WC run on Pd1 Pt3 Si4 in Pm, As dopant on a Si site (As_Si) (site 1 of 4), 6.25% As finished: DOS near E_F (about ±0.4 eV) = 0.286 states/eV per atom
HSE03 run on TiSn3O8 in R-3 finished: calculated energy gap = 2.99 eV
DFT-PBEsol run on Ga1 N3 Sc1 Y1 in P3m1, Cd dopant on a Sc site (Cd_Sc), 1 in 4 finished: energy of substitution = 6.18 eV
PET-MAD-S 1.6 (machine-learned potential) run on ordered Al0.3In0.5Ga0.2As0.4Sb0.6 in Pm finished: volume per atom = 29.4 Å³ per atom
PET-MAD-S 1.6 (machine-learned potential) run on Mg3Al in P63/mmc finished: enthalpy of formation = -0.01 eV atom⁻¹
rSCAN run on Co2 Hf1 Si2 in I4/mmm, In dopant on a Si site (In_Si), 25% In finished: DOS near E_F (about ±0.4 eV) = 0.529 states/eV per atom
DFT (LDA) run on ordered Hf0.5Zr0.5Se2 in C2/m, atomically thin sheet, 2 layers finished: EA = 5.45 eV
DFT-r2SCAN run on Ag1 Al1 Co1 in I4mm, neutral Co vacancy defect (Vac_Co), 27-atom cell, from the pure elements (remark: doubtful: it includes the strain energy of another functional's geometry) finished: defect formation energy = 0.19 eV
DFT-PBEsol run on ordered PbZr0.5Ti0.5O3 in Pmm2, neutral O vacancy defect (Vac_O) (next to 2 Zr), 30-atom cell finished: mean radial displacement of the defect's first coordination shell (positive outward) = 0.024 Å, max. displacement of host atoms = 0.156 Å
DFT-PBEsol run on ordered Hf0.5Ti0.5O2, thin (100)-oriented layer, about 8 Å thick finished: lattice parameter along the a axis = 3.885 Å, cell length b = 10.04 Å, average distance from each atom to its closest neighbor = 1.895 Å, vertical distance between the top and bottom atoms = 6.509 Å
DFT-PBE run on anatase hafnia, (001) surface, 13.2 Å film finished: EA = 2.29 eV; vs measured: HfO2 (phase not stated): electron affinity 2.5 eV
r2SCAN+rVV10 run on Sn1 Te4 W1 in Imma, (110) surface, 11.1 Å film (remark: doubtful: it includes the strain energy of another functional's geometry) finished: surface energy σ = 0.26 J/m²
DFT-r2SCAN run on CaCdBiF in P4/nmm finished: lattice parameter along the a axis = 4.384 Å, unit cell dimension c = 9.475 Å
DFT-PBE run on Al1 Au1 La1 Mg1 in F-43m finished: lattice parameter along the a axis = 7.194 Å
DFT-PBE run on ordered AlP0.2As0.6Sb0.2 in Cm, neutral Li interstitial defect (Li_i), 30-atom cell finished: max. displacement of host atoms = 0.167 Å
PET-OMAD-S (machine-learned potential) run on ordered Zr0.5Ti0.5Ge in R-3m, (11-20) surface, 7.6 Å film finished: surface energy σ = 1.88 J/m²
DFT-PBE run on Al2 Co3 Ta1 in Pmma finished: calculated energy gap = 0.00 eV
DFT-r2SCAN run on Au1 Th1 in Cmcm finished: lattice parameter along the a axis = 3.849 Å, cell length b = 11.80 Å, unit cell dimension c = 4.594 Å
optB88-vdW run on Fe1 Ni2 in P2/m (remark: doubtful: it includes the strain energy of another functional's geometry) finished: enthalpy of formation = -0.04 eV atom⁻¹
DFT-PBEsol run on barium zincate in P3121, (10-10) surface, 6.8 Å film finished: ionisation energy = 4.21 eV
DFT (LDA) run on S2 Se2 Sn1 V1 in Pm finished: DOS near E_F (about ±0.2 eV) = 0.509 states/eV per atom, spin polarization ratio near the Fermi energy = 18.99 %, largest on-site spin moment = 0.534 μ_B
DFT-PBE run on O4 Ti1 V1 in Pc, (010) surface, 4.6 Å film finished: largest on-site spin moment = 0.880 μ_B
PBEsol+D3(BJ) run on ordered InAs0.5P0.5 in P3m1, Cd dopant on an In site (Cd_In) (next to 1 As and 3 P), 1 in 18 (remark: doubtful: it includes the strain energy of another functional's geometry) finished: energy of substitution = 0.82 eV
DFT-r2SCAN run on Ag1 Bi1 P2 Se6, atomically thin sheet (remark: doubtful) finished: ionisation energy = 6.02 eV